{"compound": "monoclinic Li2GaMnSe4", "space_group": "P2/m", "method": "PET-OMat-S (machine-learned potential)", "min. optical phonon freq. at Γ (imag. as negative) [cm^-1]": 29.86}
{"compound": "cubic ZrPdAuIn", "space_group": "F-43m", "method": "DFT-PBEsol", "min. optical phonon freq. at Γ (imag. as negative) [cm^-1]": 84.59}
{"compound": "rhombohedral HgMg4Se2Te3", "space_group": "R3m", "method": "MACE-MPA-0+D3(BJ) (machine-learned potential)", "min. optical phonon freq. at Γ (imag. as negative) [cm^-1]": 18.83}
{"compound": "Sc3CuGa3Ge2", "space_group": "P-62m", "method": "MACE-MPA-0 (machine-learned potential)", "min. optical phonon freq. at Γ (imag. as negative) [cm^-1]": 93.22}
{"compound": "tetragonal Ti5Pt3", "space_group": "P4/mmm", "method": "MACE-MPA-0 (machine-learned potential)", "remark": "doubtful: it relaxed to a cell whose proportions differ from the given one's by over 8%", "min. optical phonon freq. at Γ (imag. as negative) [cm^-1]": 53.08}
{"compound": "tetragonal FeNiCu2", "space_group": "I-4m2", "method": "DFT (LDA)", "min. optical phonon freq. at Γ (imag. as negative) [cm^-1]": 203.7}
{"compound": "hcp Cu", "space_group": "P63/mmc", "system": "+1.5% biaxial strain in the (0001) plane", "method": "GFN1-xTB (tight binding)", "min. optical phonon freq. at Γ (imag. as negative) [cm^-1]": 70.68}
{"compound": "cubic Zn4GeSb3", "space_group": "Pm-3m", "method": "PET-OMAD-S (machine-learned potential)", "min. optical phonon freq. at Γ (imag. as negative) [cm^-1]": -41.10}
{"compound": "orthorhombic Ta3W13", "space_group": "Amm2", "method": "EAM (force field)", "min. optical phonon freq. at Γ (imag. as negative) [cm^-1]": 104.1}
{"compound": "cubic LaLi5", "space_group": "F-43m", "method": "DFT-PBEsol", "min. optical phonon freq. at Γ (imag. as negative) [cm^-1]": 137.2}
{"compound": "monoclinic Ba2GeO2S2", "space_group": "P2_1/m", "method": "MACE-MPA-0 (machine-learned potential)", "min. optical phonon freq. at Γ (imag. as negative) [cm^-1]": 38.14}
{"compound": "MgFeRh4Al2", "space_group": "P4/mmm", "method": "DFT-PBEsol", "min. optical phonon freq. at Γ (imag. as negative) [cm^-1]": 138.8}
{"compound": "tetragonal In4SnSb2Se", "space_group": "I-42m", "method": "MACE-MPA-0 (machine-learned potential)", "min. optical phonon freq. at Γ (imag. as negative) [cm^-1]": 42.08}
{"compound": "cubic RaCaScNbO6", "space_group": "F-43m", "method": "DFT-PBEsol", "min. optical phonon freq. at Γ (imag. as negative) [cm^-1]": -161.8, "⟨ε_∞⟩": 5.185, "orientationally averaged refractive index in the long-wavelength limit": 2.277, "birefringence n_∥ − n_⊥ relative to the optic axis": 0.000}
{"compound": "rhombohedral Ca3Fe2O6", "space_group": "R-3c", "method": "MACE-MPA-0 (machine-learned potential)", "min. optical phonon freq. at Γ (imag. as negative) [cm^-1]": 123.2}
{"compound": "PbVS3", "space_group": "Cmc21", "method": "SevenNet-0 (machine-learned potential)", "min. optical phonon freq. at Γ (imag. as negative) [cm^-1]": -41.98}
{"compound": "monoclinic ZrTaSi3C5", "space_group": "Cm", "method": "SevenNet-l3i5 (machine-learned potential)", "min. optical phonon freq. at Γ (imag. as negative) [cm^-1]": 88.32}
{"compound": "rhombohedral V4Mn", "space_group": "R-3m", "method": "MACE-MPA-0 (machine-learned potential)", "min. optical phonon freq. at Γ (imag. as negative) [cm^-1]": 214.0}
{"compound": "TaNbN", "space_group": "P4/nmm", "method": "DFT-PBEsol", "min. optical phonon freq. at Γ (imag. as negative) [cm^-1]": 100.0}
{"compound": "cubic TiRuRhB", "space_group": "F-43m", "method": "PET-OMat-S (machine-learned potential)", "min. optical phonon freq. at Γ (imag. as negative) [cm^-1]": 83.00}
{"compound": "WTi3O8", "space_group": "Immm", "method": "MACE-MPA-0 (machine-learned potential)", "min. optical phonon freq. at Γ (imag. as negative) [cm^-1]": -96.67}
{"compound": "LaPt2Al2", "space_group": "P4/nmm", "method": "SevenNet-0 (machine-learned potential)", "min. optical phonon freq. at Γ (imag. as negative) [cm^-1]": 35.21}
{"compound": "IrCo3Ru", "space_group": "R3m", "method": "SevenNet-l3i5 (machine-learned potential)", "min. optical phonon freq. at Γ (imag. as negative) [cm^-1]": 49.10}
{"compound": "trigonal Hf3TaP4", "space_group": "P3m1", "method": "PET-OMAD-S (machine-learned potential)", "min. optical phonon freq. at Γ (imag. as negative) [cm^-1]": 82.85}
{"compound": "trigonal CoNiAl", "space_group": "P3m1", "method": "PET-OMat-S (machine-learned potential)", "min. optical phonon freq. at Γ (imag. as negative) [cm^-1]": 78.09}
{"compound": "PtAg3", "space_group": "Pm-3m", "method": "EAM (force field)", "min. optical phonon freq. at Γ (imag. as negative) [cm^-1]": 103.0}
{"compound": "orthorhombic HfPdPb", "space_group": "Pnma", "method": "PET-OMat-S (machine-learned potential)", "min. optical phonon freq. at Γ (imag. as negative) [cm^-1]": 31.91}
{"compound": "Mn13Sn3", "space_group": "Pm-3m", "method": "PET-OMat-S (machine-learned potential)", "min. optical phonon freq. at Γ (imag. as negative) [cm^-1]": 91.79}
{"compound": "tetragonal ordered CdSe0.5Te0.5", "space_group": "P-4m2", "system": "+3% [100] uniaxial strain", "method": "Stillinger-Weber (force field)", "min. optical phonon freq. at Γ (imag. as negative) [cm^-1]": 86.65}
{"compound": "rhombohedral calcium fluosilicate", "space_group": "R-3", "method": "PET-MAD-S 1.6 (machine-learned potential)", "min. optical phonon freq. at Γ (imag. as negative) [cm^-1]": 97.09}
{"compound": "LaSb2O4Cl", "space_group": "P4/mmm", "method": "DFT-r2SCAN", "min. optical phonon freq. at Γ (imag. as negative) [cm^-1]": 51.59}
{"compound": "trigonal Mg3Hg3Se2Te4", "space_group": "P3m1", "method": "DFT-r2SCAN", "min. optical phonon freq. at Γ (imag. as negative) [cm^-1]": 15.72}